| formula | space group | method | remark | result | observed |
|---|---|---|---|---|---|
| PmMg9Cd6Bi11 | P1 | DFT-r2SCAN | 4f levels left out | theoretical minimum direct band gap 0.26 eV | - |
| triclinic PdS2Br6 | P-1, No. 2 | DFT-HSE06 | - | theoretical minimum direct band gap 2.48 eV | - |
| tetragonal CaB2S4 | I-4, No. 82 | PBE0 | - | theoretical minimum direct band gap 5.40 eV; volumetric mass density 2.54 g/cc | - |
| rhombohedral Ge2Si7Cl | R-3m, No. 166 | DFT-HSE06 | - | theoretical minimum direct band gap 1.91 eV | - |
| hexagonal SrBa2Cl6 | P-6, No. 174 | DFT-HSE06 | - | theoretical minimum direct band gap 5.99 eV | - |
| Li2TiGeO5 | P-1 | DFT-HSE06 | - | theoretical minimum direct band gap 4.66 eV | - |
| CsFe2Se3 | Cmcm | DFT-HSE06 | - | theoretical minimum direct band gap 2.25 eV | - |
| monoclinic TaCuCs2Se4 | C2, No. 5 | DFT-HSE06 | - | theoretical minimum direct band gap 2.98 eV; volumetric mass density 4.88 g/cc | - |
| tetragonal CaLi2SiO4 | I-42m, No. 121 | DFT-HSE06 | - | theoretical minimum direct band gap 7.72 eV | - |
| monoclinic Hg2As3Cl | C2/c, No. 15 | DFT-r2SCAN | - | theoretical minimum direct band gap 1.58 eV | - |
| tetragonal LuLiF4 | - | DFT-HSE06 | - | theoretical minimum direct band gap 10.03 eV; volumetric mass density 6.14 g/cc; E_compound − E_competing phases -36 meV/atom | band gap 11.0 eV (scheelite), density 6.186 g/cm³ (scheelite, 300 K) |
| stannite-type SnCdCu2Te4 | - | DFT-HSE06 | - | theoretical minimum direct band gap 0.71 eV | - |
| monoclinic GdO2H2Cl | P2_1/m, No. 11 | r²SCAN+rVV10 | - | theoretical minimum direct band gap 4.75 eV | - |
| tetragonal TiMgLi2O4 | I-4m2, No. 119 | DFT-HSE06 | - | theoretical minimum direct band gap 3.52 eV | - |
| rhombohedral CdBa2O2S | R3m, No. 160 | DFT-HSE06 | - | theoretical minimum direct band gap 3.45 eV | - |
| trigonal CdCaSrP2 | P3m1, No. 156 | r²SCANh | - | theoretical minimum direct band gap 1.70 eV; volumetric mass density 3.86 g/cc; E_compound − E_competing phases 36 meV/atom | - |